Calculated properties

breaking of the Si-O bond in a cluster model of SiO2, Si(OSiH3)3-OH, on reaction with F⁻ in the aqueous phase, 3 further explicit waters, etchant at 1 mol/L, associative path by ωB97M-V/C-PCM//B3LYP-D4 (remark: this method missed its lab check; the change with temperature is unreliable) -> log10 of the Eyring rate constant per bond (s⁻¹) at 80 °C and 1 M etchant -2.8
H3PO4 attack on Si(OH)3-CH2SiH3 (a cluster representing SiC or SiCO) in water leading to Si–C cleavage, 3 further explicit waters, etchant at 1 mol/L, dissociative path by LC-ωPBE-D3(BJ)/SMD//B3LYP-D4 (remark: this method missed its lab check; the change with temperature is unreliable) -> log10 of the Eyring rate constant per bond (s⁻¹) at 80 °C and 1 M etchant -10.8, log10 of the Eyring rate constant per bond (s⁻¹) at 160 °C and 1 M etchant -8.3
breaking of a residual Si–Cl bond in SiO2 (modeled as a Si(OSiH3)3-Cl cluster) by HF2⁻ in water, 3 further explicit waters, etchant at 1 mol/L, associative path by ωB97M-V/C-PCM//B3LYP-D4 (remark: this method missed its lab check; the change with temperature is unreliable) -> log10 of the Eyring rate constant per bond (s⁻¹) at 80 °C and 1 M etchant 4.8
the aqueous cleavage of the Si-O bond of Si(OH)3-OSiH3 (a cluster model of SiO2) by water (helped by F⁻), 3 further explicit waters, etchant at 1 mol/L, associative path by DLPNO-CCSD(T)/CBS//B3LYP-D4 plus ωB97M-V/SMD solvation (remark: this method missed its lab check; the change with temperature is unreliable) -> log10 of the Eyring rate constant per bond (s⁻¹) at 80 °C and 1 M etchant -0.2
Si–C bond cleavage in Si(OH)3-CH2SiH3 (SiC or SiCO cluster model) via acid hydrolysis with H3O⁺ in water, 2 further explicit waters, etchant at 1 mol/L, dissociative path by LC-ωPBE-D3(BJ)/SMD//B3LYP-D4 (remark: this method missed its lab check; the change with temperature is unreliable; probably too high, as the hydronium must stay beside the bond) -> log10 of the Eyring rate constant per bond (s⁻¹) at 80 °C and 1 M etchant -10.9, log10 of the Eyring rate constant per bond (s⁻¹) at 160 °C and 1 M etchant -8.1
Si-O bond breaking by HF2⁻(aq) in SiO2 modeled as a Si(OH)3-OSiH3 cluster, 2 further explicit waters, etchant at 1 mol/L, associative path by PBE0-D3(BJ)/SMD//B3LYP-D4 (remark: this method missed its lab check; the change with temperature is unreliable) -> log10 of the Eyring rate constant per bond (s⁻¹) at 80 °C and 1 M etchant 4.4
rupture of the Si–N linkage upon OH⁻ attack on Si(NH2)F2–NH2 (a molecular model of silicon nitride) in aqueous media, 3 further explicit waters, etchant at 1 mol/L, associative path by ωB97M-V/C-PCM//B3LYP-D4 (remark: this method missed its lab check; the change with temperature is unreliable; ωB97M-V's Si-N barriers are far below those from measured etch rates) -> log10 of the Eyring rate constant per bond (s⁻¹) at 80 °C and 1 M etchant 5.3
the aqueous oxidation of the Si-Ge bond of SiH2(OH)-Ge(GeH3)3 (a cluster model of SiGe) by HO2⁻, 3 further explicit waters, etchant at 1 mol/L, multistep oxidation by PBE0-D3(BJ)/SMD//B3LYP-D4 (remark: this method missed its lab check; the change with temperature is unreliable; ωB97M-V's barriers for Ge and SiGe are far above those from measured etch rates) -> log10 of the Eyring rate constant per bond (s⁻¹) at 80 °C and 1 M etchant 7.6
aqueous cleavage of the Si-Si bond of SiF-Si across the dimer of a nine-atom cage cut from Si(100) and capped with H (a cluster model of silicon) by HF, 3 further explicit waters, etchant at 1 mol/L, associative path by r²SCAN-D4/SMD//B3LYP-D4 (remark: this method missed its lab check; the change with temperature is unreliable) -> log10 of the Eyring rate constant per bond (s⁻¹) at 80 °C and 1 M etchant 1.1
Si–N acid hydrolysis with H3O⁺(aq) at Si(OH)2-NH in cyclo-Si(OH)2NH(SiH2NH)2 (Si3N4 cluster model), 3 further explicit waters, etchant at 1 mol/L, associative path by ωB97M-V/C-PCM//B3LYP-D4 (remark: this method missed its lab check; the change with temperature is unreliable; ωB97M-V's Si-N barriers are far below those from measured etch rates) -> log10 of the Eyring rate constant per bond (s⁻¹) at 80 °C and 1 M etchant 4.4, log10 of the Eyring rate constant per bond (s⁻¹) at 160 °C and 1 M etchant 3.7
aqueous-phase reaction Si(GeH3)2(OH)-SiH3 + H2O (Si–Si cleavage, SiGe cluster model), 3 further explicit waters, in pure water, direct path with no adduct by ωB97M-V/C-PCM//B3LYP-D4 (remark: this method missed its lab check; the change with temperature is unreliable) -> log10 of the Eyring rate constant per bond (s⁻¹) in pure water at 80 °C -5.6, log10 of the Eyring rate constant per bond (s⁻¹) in pure water at 160 °C -3.7
the aqueous cleavage of the Sn-N bond of Sn(OH)3-NHSn(OH)3 (a cluster model of the oxidised surface of a nitride of Sn) by acid hydrolysis with H3O⁺, 3 further explicit waters, etchant at 1 mol/L, hydrolysis by PBE0-D3(BJ)/SMD//B3LYP-D4 (remark: this method missed its lab check; the change with temperature is unreliable; rough, as its top isn't a saddle; the metal has fewer neighbors than in many solids, so may react far more easily than its film; the metal may hold too few waters; ωB97M-V's barriers on metals are below measured ones; forms with a further bridge, which can be much lower, were left out) -> log10 of the Eyring rate constant per bond (s⁻¹) at 80 °C and 1 M etchant 5.1, log10 of the Eyring rate constant per bond (s⁻¹) at 160 °C and 1 M etchant 6.7